clean (110) surface of tungsten, reaction C11H26NSi* + H2O → C11H27NOSi + H* at a full inhibitor layer of (dimethylamino)dimethyl(octyl)silane (bound by SiMe2(nOct)(NMe2) → SiC11H26N* + CH3*; 1.3 per nm²), 1.48 nm² cell; rev-vdW-DF2//r2SCAN+rVV10 (remark: r2SCAN+rVV10 missed its lab check on layers' densities and losses; the reference surface relaxed to a lower form); reaction energy (from the separated reactants to the adsorbed products) -0.83 eV; reaction energy (from the separated reactants to the separated products) 0.98 eV; desorption energy of the gaseous product 1.81 eV
Mo(110), with half a layer of O in threefold hollows (2×1), reaction Ru(tmm)(CO)3 → Ru(tmm)(CO)2* + CO* (Ru(tmm)(CO)3 = tricarbonyl(trimethylenemethane)ruthenium) at a full inhibitor layer of butanethiol (bound by BuSH → C4H9S* + ½ H2; 5.0 per nm²), 1.82 nm² cell; optB88-vdW//r2SCAN+rVV10 (remark: not checked against measurements); reaction energy (from the separated reactants to the adsorbed products) 0.89 eV
TiN(111), with a full layer of O in the places of the next N, and H on one O in three, carrying the product of O-H* + Ru(dmbd)(CO)3 → O-Ru(CO)3(dmbd·H)*, reaction Ru(CO)3(dmbd·H)* + H2 → RuH(CO)3* + dmbd·H2, 0.93 nm² cell; optB88-vdW//r2SCAN+rVV10 (remark: not checked against measurements; the reference surface relaxed to a lower form); reaction energy (from the separated reactants to the separated products) 0.40 eV
aminated monoclinic HfO2(001), with 3.8 bridging NH2 and 3.8 bridging OH per nm², reaction O-H* + Ru(EtCp)2 → O-Ru(EtCp)* + EtCpH (Ru(EtCp)2 = bis(ethylcyclopentadienyl)ruthenium), 1.06 nm² cell; ωB97M-V//r2SCAN+rVV10 (remark: not checked against measurements; the slab has a lower form); reaction energy (from the separated reactants to the adsorbed products) 0.67 eV; reaction energy (from the separated reactants to the separated products) 1.56 eV; desorption energy of the gaseous product 0.89 eV
a-Si3N4 with 4.3 NH2/nm² and 4.3 NH/nm², reaction N-H* + MoCp2H2 → N-MoH2(C5H5)* + CpH (MoCp2H2 = bis(cyclopentadienyl)dihydridomolybdenum) at a full inhibitor layer of acetic acid (bound by AcOH + NH2* → C2H3O2* + NH3; 4.3 per nm²), 1.16 nm² cell; optB88-vdW//r2SCAN+rVV10 (remark: not checked against measurements; its edge-sharing tetrahedra may be unusually reactive; one patch of a glass that a learned potential made; other bonds change too; the slab has a lower form); reaction energy (from the separated reactants to the adsorbed products) 0.90 eV; reaction energy (from the separated reactants to the separated products) 1.99 eV
clean (0001) surface of ruthenium, reaction Hf(MeCp)2Me2 → Hf(MeCp)2Me* + Me* (Hf(MeCp)2Me2 = dimethylbis(methylcyclopentadienyl)hafnium), 1.57 nm² cell; rev-vdW-DF2//r2SCAN+rVV10 (remark: not checked against measurements; other bonds change too); reaction energy (from the separated reactants to the adsorbed products, with the surface annealed) -3.76 eV
clean (111) surface of copper, reaction Ru(tmm)(CO)3 → Ru(tmm)(CO)2* + CO* (Ru(tmm)(CO)3 = tricarbonyl(trimethylenemethane)ruthenium) at a full inhibitor layer of thiophene (bound by thiophene → C4H3S* + ½ H2; 4.7 per nm²), less one molecule per cell,, 1.48 nm² cell; r2SCAN+rVV10 (remark: not checked against measurements; the inhibitors move aside, over an unknown barrier); reaction energy (from the separated reactants to the adsorbed products) -0.16 eV
Si0.5Ge0.5(100)-2×1 surface with one chlorine atom bonded to each end of every dimer, reaction Cl* + Si3H8 → SiH3* + SiH2(SiH3)Cl, 1.22 nm² cell; rev-vdW-DF2//r2SCAN+rVV10 (remark: not checked against measurements; one random arrangement of the alloy); reaction energy (from the separated reactants to the adsorbed products) -0.70 eV; reaction energy (from the separated reactants to the separated products) -0.61 eV; desorption energy of the gaseous product 0.09 eV